DFT results

Se_N substitutional at an N dangling-bond site with two Si and one Al neighbour, near a Si₃N₄/polar-face Al₀.₂₅Ga₀.₇₅N interface, 1.1 Å into the amorphous Si3N4 from interface 1, the metal face, (0001), of Al0.25Ga0.75N against Si3N4 | TASK (remark: one site in one model; one charge is only metastable; the glass itself may hold the carrier; the carrier is trapped on other atoms nearby; the same calculation in HSE06 missed its lab check) | energy of the +1/0 transition level relative to the valence-band edge of Al₀.₂₅Ga₀.₇₅N 0.44 eV
O vacancy near the SiO₂/Al₀.₂₅Ga₀.₇₅N interface, polar faces of Al₀.₂₅Ga₀.₇₅N, 1.0 Å into the amorphous SiO2 from interface 1, the metal face, (0001), of Al0.25Ga0.75N against SiO2, at a site bonded to 1 Al + 1 Si | r²SCAN (remark: one site in one model; one charge is only metastable; the same calculation in HSE06 missed its lab check) | energy of the 0/-2 transition level relative to the valence-band edge of Al₀.₂₅Ga₀.₇₅N 3.35 eV